DFT results

Q: What does r2SCAN+rVV10 give for the ligand transfer Cl* + Zn(C2H5)2 → C2H5* + ZnCl(C2H5), which hands C2H5 to a top Co atom (originally bonded to 5 Cl) on (10-14) facet of CoCl2 (A = 1.49 nm² per surface cell) (remark: its electronic state is in doubt)?
A: The zero-point correction to the reaction energy (from the separated reactants to the separated products) is 0.00 eV.

Q: What does HSE06 on r2SCAN+rVV10 geometries give for a proton bound to O at the 180° domain wall on (100) in tetragonal BaTiO3 (a and b fixed to the SrTiO3 lattice, q = +1, defect site (0, 0.5, 0.5) in the paraelectric reference cell, 65 Å² of wall per defect, wall kept planar as it moves) (remark: not checked against measurements; uncorrected for its images' field, which can attract the wall; may not be converged with the cell's length)?
A: The barrier for the wall to step through the defect (easier direction) is 0.407 eV, the barrier for the wall to step through the defect (harder direction) is 0.421 eV, the highest overall climb for the wall to pass the defect (easier direction) is 0.427 eV and the highest overall climb for the wall to pass the defect (harder direction) is 0.429 eV.

Q: What does optB88-vdW//rev-vdW-DF2 give for the carbon-depositing step CH3C(C)C* → CH3CC* + C* on the (111) face of rhodium (remark: not checked against measurements)?
A: The reaction energy (each species adsorbed separately) is 0.11 eV.

Q: What does r2SCAN+rVV10 give for a Pca2_1 Hf0.5Zr0.5O2 (001) slab in vacuum (6 cation layers) (polar axis c, Hf and Zr in alternate planes, 1×2 cell, with 2 × (OH⁻ added on the positive face and H⁺ added on the negative face), doped with 1 Ge for Hf per 53 Å² cell, dopants in the outermost cation layer at the polarization's positive face) (remark: not checked against measurements)?
A: The mean effective coordination number of Ge is 4.7, the mean bond length of Ge is 1.846 Å, the mean Bader charge of Ge is 2.43 e and the mean change in the bond vectors far from the dopants is 0.00 Å.

Q: What does r2SCAN ΔSCF give for an O atom (neighbours Ga at 1.90 Å (which has 5 O), In at 2.10 Å (6 O), In at 2.13 Å (5 O), Ga at 2.24 Å (5 O); 3.43 Å from the defect) at an O vacancy holding one H (charge +1; as H on metal; the missing O was bonded to 1 In and 2 Ga; nearest metals Ga at 1.8 Å, In at 2.0 Å, Ga at 2.7 Å, Ga at 3.0 Å and In at 3.2 Å) in a-In-Ga-O (cation ratio In:Ga = 1:1) (remark: not checked against measurements; a learned potential made the glass; without the cell's charged background, about 0.2 eV higher per unit of positive charge)?
A: The core-level O 1s binding-energy shift (relative to its element's mean in the defect-free film) is -0.06 eV.

Task: estimate the LC-ωPBE-D3(BJ)/SMD//B3LYP-D4 result for Si-F cleavage by OH⁻(aq) in SiH3-F (explicit solvation by 3 further H2O, 1 mol dm⁻³ etchant, by an associative mechanism) (remark: this method missed its lab check; the change with temperature is unreliable; rough, as its top isn't a saddle).
Answer: log10 of the Eyring rate per bond in s⁻¹ (80 °C, 1 mol/L of etchant) 6.9

Q: What does PBE0-D3(BJ)/SMD//B3LYP-D4 give for the process H2O2 + GeH(SiH3)3 → H2O + Ge(OH)(SiH3)3 in the aqueous phase (in pure water, 1 M undissociated molecules, continuum solvation only) (remark: checked against only a few measurements)?
A: The Gibbs energy of reaction at 25 °C is -335.9 kJ/mol.

Task: estimate the r2SCAN+rVV10 result for H2 adsorbed on hydroxylated monoclinic HfO2(-111), with 2.3 terminal OH, 2.3 bridging OH and 2.3 H2O per nm² (coverage 0.76 per nm², intact).
Answer: shortest bond from adsorbate H to surface Hf 2.59 Å and largest change in H-H bond length on adsorption 0.011 Å

Task: estimate the ωB97M-V//ωB97X-D3(BJ) result for the gas-phase dissociative electron attachment e⁻ + NMe → N + CH3⁻ (remark: not checked against measurements).
Answer: thermochemical threshold energy at 0 K 3.18 eV

Task: estimate the transition-state theory on r2SCAN+rVV10 result for the etch step (*Ge)2(*GeH)GeF + H2O(g) → (*Ge)2GeF(OH) + *GeH2 (H2O breaking the Ge-Ge dimer bond) on H/Ge(100)-(2×1) with H-Ge-Ge-H dimers (1.28 nm² slab model) (remark: this method missed its lab check on barriers).
Answer: log10 of the rate of crossing the barrier in s⁻¹ (from the gas at 1 Torr, per free site, 25 °C) -9.5, log10 of the rate of crossing the barrier in s⁻¹ (from the gas at 1 Torr, per free site, 250 °C) -4.4, log10 of the rate of crossing the barrier in s⁻¹ (from the gas at 1 Torr, per free site, 600 °C) -1.6, log10 of the rate constant of crossing the barrier in s⁻¹ (from the adsorbed state, 25 °C) -5.8, log10 of the rate constant of crossing the barrier in s⁻¹ (from the adsorbed state, 250 °C) 1.6 and log10 of the rate constant of crossing the barrier in s⁻¹ (from the adsorbed state, 600 °C) 5.5

Q: What does CCSD(T)//PBE0-D3(BJ) give for the gas-phase reaction RuBr → Ru + Br (remark: not checked against measurements; spin-orbit coupling is treated only roughly; the program warned about an electronic state)?
A: The bond dissociation enthalpy at 298 K is 294.4 kJ/mol.

Q: What does r²SCAN give for an O atom (bonded to 1 In and 3 Zn; 3.30 Å from the defect) at interstitial H (charge +1; as a hydroxyl; nearest metals Zn at 2.3 Å, In at 2.6 Å, In at 2.8 Å, In at 2.9 Å and Zn at 3.2 Å) in amorphous In-Zn oxide (In:Zn = 1:2) (remark: not checked against measurements; a learned potential made the glass; without the cell's charged background, about 0.2 eV higher per unit of positive charge; with the core hole its sign may differ)?
A: The initial-state O 1s binding-energy shift (relative to its element's mean in the defect-free film) is 0.73 eV and the initial-state O 1s binding-energy shift (relative to the same atom without the defect) is 0.36 eV.

Task: estimate the transition-state theory on r2SCAN+rVV10 result for one Cl2 molecule in densified non-crystalline SiO2 (in the ring of 9 Si and 9 O forming one cell's limiting constriction, whose centre lies 1.81 Å from the nearest atom of the undistorted network, shortest contact 2.54 Å for Cl···O) (remark: not checked against measurements; the glass is a bond-switching model; for the intact gas, which may also react with the glass; uncertain by an order of magnitude or more; a real film may be far more permeable).
Answer: log10 of the permeability in mol/(m s Pa) (that cell's, dilute gas, 25 °C) -72.5, log10 of the permeability in mol/(m s Pa) (that cell's, dilute gas, 200 °C) -51.8, log10 of the permeability in mol/(m s Pa) (that cell's, dilute gas, 400 °C) -41.3 and log10 of the permeability in mol/(m s Pa) (that cell's, dilute gas, 900 °C) -30.6

Task: estimate the r²SCAN result for cobalt at the (11-23)[1-100] symmetric tilt grain boundary in hcp ruthenium (replacing ruthenium 1.7 Å from the grain-boundary plane, one solute atom for every 0.83 nm²) (remark: this method missed its lab check).
Answer: segregation energy from a substitutional site in bulk Ru (negative if bound) -0.33 eV

Q: What does optB88-vdW//rev-vdW-DF2 give for the surface reaction Ni(CH3N(CH3)CH2CHN(CH3)CH3)(ads) → Ni(ads) + CH3N(CH3)CH2CHN(CH3)CH3(ads) on NiAl(110), Al/Ni-terminated (remark: the same calculation in rev-vdW-DF2 missed its lab check; the saddle has no imaginary mode on a rigid slab; DFT didn't follow the whole path)?
A: The activation barrier from the adsorbed reactant is 1.21 eV.

Q: What does r2SCAN-D4//ωB97X-D3(BJ) give for the In(CH3)3···SiH3N(CH3)2 reactant complex on the gas-phase ligand-exchange pathway to In(N(CH3)2)(CH3)2 + SiH3CH3 (S = 0) (remark: not checked against measurements)?
A: The enthalpy at 298 K relative to the separated reactants is -59.2 kJ/mol.